compound & space group & system & method & min. optical phonon freq. at Γ (imag. as negative) [cm⁻¹] & mean electronic dielectric constant ε$_∞$ & static refractive index n(0) averaged over directions \\
\hline
ordered Ga$_{0.75}$Al$_{0.25}$P$_{0.5}$As$_{0.5}$ & Cm & under uniaxial strain of +1.5% in the [001] direction & r2SCAN+D4 & 69.63 & 9.649 & 3.106 \\